Computed values

Task: estimate the r2SCAN with spin–orbit coupling result for SrCo2Ga2B (space group P4/mmm, No. 123).
Answer: Co orbital moment for magnetization along the c axis 0.020 μ_B and Co orbital magnetic moment (spin quantization axis along a) 0.027 μ_B

Q: What does r2SCAN with spin–orbit coupling give for V5MnRu2 (space group I4/mmm, No. 139)?
A: The Mn orbital moment for magnetization along the c axis is 0.011 μ_B, the Ru orbital moment for magnetization along the c axis is 0.018 μ_B, the Mn orbital magnetic moment (spin quantization axis along a) is 0.012 μ_B and the Ru orbital magnetic moment (spin quantization axis along a) is 0.017 μ_B.

Q: What does r2SCAN with spin–orbit coupling give for Sc3MnGa2 (space group Cmmm)?
A: The Mn orbital magnetic moment (spin quantization axis along a) is 0.013 μ_B and the orbital moment μ_L of Mn for b-axis magnetisation is 0.012 μ_B.

Task: estimate the r2SCAN with spin–orbit coupling result for MnPtZn2 (space group I4/mmm, No. 139).
Answer: Mn orbital magnetic moment (spin quantization axis along a) 0.016 μ_B and orbital contribution to the Mn magnetic moment with spins oriented along [0 1 −0.10] 0.020 μ_B

Task: estimate the r2SCAN with spin–orbit coupling result for Sr4Fe3MoO12 (space group Im-3m, No. 229).
Answer: Fe orbital moment for magnetization along the c axis 0.010 μ_B and Fe orbital magnetic moment (spin quantization axis along a) 0.016 μ_B

Task: estimate the r2SCAN with spin–orbit coupling result for ZrCrGe (space group Pnma, No. 62).
Answer: Zr orbital moment for magnetization along the c axis -0.011 μ_B, Cr orbital moment for magnetization along the c axis -0.018 μ_B and Cr orbital magnetic moment (spin quantization axis along a) -0.017 μ_B

Q: What does r2SCAN with spin–orbit coupling give for Ca3CoN3 (space group Cmcm, No. 63)?
A: The orbital moment μ_L of Co for b-axis magnetisation is 0.055 μ_B and the Co orbital moment for magnetization along the c axis is 0.012 μ_B.

Task: estimate the r2SCAN with spin–orbit coupling result for V5FeIr4 (space group P4/mmm, No. 123).
Answer: Fe orbital moment for magnetization along the c axis 0.040 μ_B and Fe orbital magnetic moment (spin quantization axis along a) 0.037 μ_B

Q: What does r2SCAN with spin–orbit coupling give for CoNi2AuN (space group P4/mmm, No. 123)?
A: The Au orbital magnetic moment (spin quantization axis along a) is 0.010 μ_B.

Q: What does r2SCAN with spin–orbit coupling give for V2CrNiIr2Al2 (space group P-4m2, No. 115)?
A: The V orbital moment for magnetization along the c axis is 0.002 μ_B, the Ni orbital moment for magnetization along the c axis is 0.021 μ_B, the orbital magnetic moment of vanadium with spins along [110] is 0.010 μ_B, the orbital magnetic moment of chromium with spins along [110] is 0.010 μ_B and the orbital magnetic moment of nickel with spins along [110] is 0.017 μ_B.

Q: What does r2SCAN with spin–orbit coupling give for CoPt3 (space group Cmmm, No. 65)?
A: The Co orbital moment for magnetization along the c axis is 0.061 μ_B and the Co orbital magnetic moment (spin quantization axis along a) is 0.063 μ_B.

Task: estimate the r2SCAN with spin–orbit coupling result for Ni3Pd2AuSe8 (space group R3m, No. 160).
Answer: Au orbital moment for magnetization along the c axis 0.012 μ_B

Q: What does r2SCAN with spin–orbit coupling give for Ni2RuRh5 (space group I4/mmm)?
A: The Ru orbital moment for magnetization along the c axis is 0.052 μ_B, the Ni orbital magnetic moment (spin quantization axis along a) is 0.056 μ_B and the Ru orbital magnetic moment (spin quantization axis along a) is 0.063 μ_B.

Task: estimate the r2SCAN with spin–orbit coupling result for CrTaO4 (space group P2/c, No. 13).
Answer: orbital contribution to the Cr magnetic moment with spins oriented along [0.22 0 1] -0.031 μ_B

Q: What does r2SCAN with spin–orbit coupling give for V2Pd8Ag (space group C2/m, No. 12)?
A: The orbital contribution to the V magnetic moment with spins oriented along [−0.14 0 1] is 0.030 μ_B and the orbital contribution to the V magnetic moment with spins oriented along [0.82 0 1] is 0.021 μ_B.

Q: What does r2SCAN with spin–orbit coupling give for Sc4TiAu5 (space group P4/mmm)?
A: The Ti orbital moment for magnetization along the c axis is 0.071 μ_B.

Task: estimate the r2SCAN with spin–orbit coupling result for FeCoRhPt (space group I-4m2, No. 119).
Answer: Rh orbital magnetic moment (spin quantization axis along a) 0.046 μ_B and Pt orbital magnetic moment (spin quantization axis along a) 0.105 μ_B

Q: What does r2SCAN with spin–orbit coupling give for V2Co3Si (space group P63/mmc, No. 194)?
A: The Co orbital moment for magnetization along the c axis is 0.038 μ_B.

Q: What does r2SCAN with spin–orbit coupling give for Ni15PtZn4 (space group P4/mmm)?
A: The Pt orbital moment for magnetization along the c axis is 0.097 μ_B and the Pt orbital magnetic moment (spin quantization axis along a) is 0.124 μ_B.

Task: estimate the r2SCAN with spin–orbit coupling result for ScFeIn2 (space group Cmcm, No. 63).
Answer: Sc orbital moment for magnetization along the c axis -0.007 μ_B and orbital moment μ_L of Sc for b-axis magnetisation -0.015 μ_B

Task: estimate the r2SCAN with spin–orbit coupling result for BaPbMnSe3 (space group Cmcm, No. 63).
Answer: orbital contribution to the Mn magnetic moment with spins oriented along [0.40 1 0] 0.019 μ_B and orbital contribution to the Mn magnetic moment with spins oriented along [1 −0.04 0] 0.020 μ_B

Q: What does r2SCAN with spin–orbit coupling give for TiV5Ga2 (space group P-4m2, No. 115)?
A: The orbital contribution to the Ti magnetic moment with spins oriented along [0.10 0.10 1] is -0.003 μ_B.

Q: What does r2SCAN with spin–orbit coupling give for La3FeIn3Ge2 (space group P-62m, No. 189)?
A: The orbital magnetic moment of lanthanum with spins along [210] is -0.004 μ_B.

Task: estimate the r2SCAN with spin–orbit coupling result for TaVPd6 (space group P4/mmm).
Answer: V orbital moment for magnetization along the c axis 0.023 μ_B and V orbital magnetic moment (spin quantization axis along a) 0.006 μ_B